HSE06 on r2SCAN geometries run on amorphous form of InGaZnO4, Zn atom (bonded to 5 O; 3.39 Å from the defect) at interstitial H (charge -1; as H on metal; nearest metals In at 1.9 Å, Ga at 2.0 Å, Zn at 2.6 Å, Ga at 3.1 Å and Zn at 3.4 Å) (remark: such values missed their lab check; a learned potential made the glass; usually not the lowest form at this charge) finished: quadrupole coupling C_Q of ⁶⁷Zn = 20.2 MHz